Computed values

formula	symmetry	system	theory	remark	result
Na4OI2	I4/mmm	-	HSE06	-	calculated direct band gap 3.67 eV
Hg2Nb2O7	Fd-3m	(110) surface	r²SCAN+rVV10	a learned potential puts a cut that couldn't be used 0.56 J/m² lower; the crystal distorts in a learned potential	EA (semi-local DFT) 4.33 eV; semilocal ionization energy 5.37 eV
Mn15Ni16Ru	Fm-3m	-	r2SCAN	-	volume per atom 12.4 Å3/atom
Ge4SiSe6	#9	-	r²SCAN+rVV10	-	calculated energy gap 1.29 eV
YPt2Zn9	#141	(110) facet	r2SCAN	-	E_vac − E_F 3.94 eV
SrLa2O4	Fd-3m	-	HSE06	-	calculated direct band gap 5.14 eV
K3CuS2	#167	-	HSE06	-	calculated energy gap 3.26 eV
Ag3InGa2Se6	#82	-	r²SCAN+rVV10	-	rigidity modulus 14 GPa; elastic modulus (E) 38 GPa
Tc5Si3	#140	(211) facet	PBEsol	-	E_surf 2.49 J m⁻²
AgCu2PS4	#31	-	r2SCAN	-	theoretical density 4.45 g/cm^3; E_hull (compound itself excluded from the hull) -2 meV per atom; atomization energy per atom 3.56 eV atom⁻¹
Ag2CuAsO4	P1	interstitial Li	a hydrogen-like model (on r²SCAN's band mass)	a hydrogen-like estimate	defect donor level below the conduction band edge 0.11 eV; energy separation between the deepest defect level and the nearest band edge 0.11 eV
ZrTi2Bi	#63	(010) facet	r2SCAN	-	E_surf 1.17 J m⁻²
Al(OH)3	P212121	-	an optimally tuned hybrid	-	calculated energy gap 10.05 eV
ScHI2	#194	-	HSE06	-	calculated energy gap 2.79 eV
gamma-dicalcium germanate	-	-	HSE06	-	calculated direct band gap 5.60 eV; calculated E_g^SOC 5.50 eV
TlTi4S8	#166	-	r2SCAN	-	elongation of the equilibrium morphology 1; flatness of the Wulff construction 3.96; dominant facet family's share of the equilibrium crystal shape (ECS) area 55 %; area-averaged γ of the equilibrium crystal shape (ECS) 0.199 J m⁻²; 5 nm particle formation energy -1.391 eV atom⁻¹
AgSi29N40	#1	-	r2SCAN	-	rigidity modulus 116 GPa; elastic modulus (E) 299 GPa
tetragonal platinum monoxide	-	B_{i} center	r2SCAN	-	binding energy for single-B insertion -0.72 eV; ΔV on adding one B atom 13.8 Å3; total magnetic moment of the cell with one extra B atom relative to the pristine cell 0.00 Bohr magnetons
La3SnN2	#12	-	HSE06	the magnetic order is undecided	site magnetic moment (max.) 0.03 Bohr magnetons; net magnetization 0.03 T
SrGeSe2	#26	-	HSE06+D3	-	calculated energy gap 1.10 eV
ScGeTe4	Cmc21	-	r²SCAN+D4	-	rigidity modulus 14 GPa; elastic modulus (E) 35 GPa
Ca3Ga2N4	#15	-	derived from HSE06, and from the study of doping limits (r²SCAN, against HSE06's band edges)	-	Fermi energy range ΔE_F between the two doping limits 2.06 eV
chalcopyrite copper gallium selenide	#122	-	an optimally tuned hybrid (PBE-based)	-	optimally tuned α_SR 25.8 %; second central moment of the Wannier function used in the tuning procedure 3.95 Å²
ordered Hf0.5Zr0.5Tc	#225	-	r²SCAN+rVV10	-	calculated energy gap 0.00 eV